Calculated properties

Ba3YFe2O9 in #164, neutral Ba vacancy (site 1 of 2), 30-atom supercell, referenced to the pure elements by DFT-r2SCAN -> E_form 9.01 eV
GeSb2Te4, neutral Te vacancy (next to 6 Sb) in a sheet, 28-atom supercell, referenced to the pure elements by DFT-PBEsol -> E_form 1.65 eV
Ag6Cu in #71 by EAM (force field) -> volume 16.5 A^3/atom
La2Ni3PtSi2Ge2 in #24 by mBEEF (remark: doubtful: it includes the strain energy of another functional's geometry) -> formation enthalpy -0.85 eV per atom
TiAg2Al9 in #123, Zn substituting for Ag, substituted fraction x = 1/8 by optB88-vdW -> density of states within about 0.4 eV of the Fermi energy 0.403 states/eV per atom
GaI2 in C2, (100) surface, 8.2 Å film by rMS-RPBEl -> IP 6.37 eV
NbCrSi (10-10) in #189, 5.7 Å thick film by HSEsol -> calculated band-gap energy 0.00 eV
Pb5SSe2Te2 (100) in #107, 9.3 Å thick film by DFT (LDA) -> IP 4.78 eV
Ga5AlPAs5 in #8 by AK13 -> calculated max. energy gap near EF 1.740 eV, calculated occupied-unoccupied gap 1.740 eV
InSeS in P21/c, neutral O interstitial, 24-atom cell, from the pure elements by r2SCAN+D3(BJ)-ATM -> E_form -0.70 eV
TiV2WN2 in #44 by DFT-HSE06 (remark: doubtful: it includes the strain energy of another functional's geometry) -> formation enthalpy -0.84 eV per atom
HfNbNiSi2 in C2/m, neutral Hf interstitial, 30-atom cell, from the pure elements by PET-OMat-S (machine-learned potential) -> E_form 5.13 eV
SnGe5Se12 in C2 by WC (remark: doubtful: it includes the strain energy of another functional's geometry) -> GeSe2–SnSe2 mixing energy (Fdd2 endmembers as reference) -3.381 meV atom⁻¹
Na4AgI5 (11-20) in #166, 8.9 Å thick film by DFT-r2SCAN -> E_surf 0.21 J m-2
YRhPdIn in #216, neutral In-on-Rh antisite defect, 32-atom supercell, referenced to the pure elements by DFT-PBEsol -> E_form 0.90 eV
Nb4W3 (0001) in #166, 13.0 Å thick film by DFT-PBEsol -> E_surf 3.44 J m-2
Fe3Ir in #59 by DFT-HSE06 -> calculated band-gap energy 0.00 eV
CaLa3Fe4O12 in #6, neutral O vacancy (site 1 of 8), supercell size: 40 atoms by DFT-PBEsol -> density of states within about 0.4 eV of the Fermi energy 0.458 states/eV per atom, spin polarization near the Fermi level -65.60 %, total magnetic moment per cell 24.56 μ_B, largest single-site spin moment (m_max) 2.822 μ_B
La2Ti2SiO9 in #12, In substituting for Ti (site 1 of 2), substituted fraction x = 1/4 by DFT-PBEsol (remark: doubtful) -> total magnetic moment per cell 1 μ_B
Ba2MgS2I2 (100) in #139, 12.4 Å thick film by DFT-PBEsol -> IP 4.42 eV
Nb2AlC MAX phase in P63/mmc, Se substituting for C, 1 in 8 by DFT-r2SCAN -> density of states within about 0.4 eV of the Fermi energy 0.393 states/eV per atom
Ba3SrTiCoO8 in #38 by DFT-PBEsol -> mean interatomic distance between barium and its 9 nearest neighbouring atoms 2.730 angstrom
Hf2TiS5Se, Sb substituting for Hf (next to 6 S) in a sheet, 25% Sb-doped by DFT (LDA) (remark: doubtful) -> total magnetic moment per cell 0.329 μ_B, largest single-site spin moment (m_max) 0.043 μ_B
Al2Se3 in P3m1, sheet, 2 layers by HSE06+D3(BJ) (remark: doubtful) -> E_vac − E_CBM 6.99 eV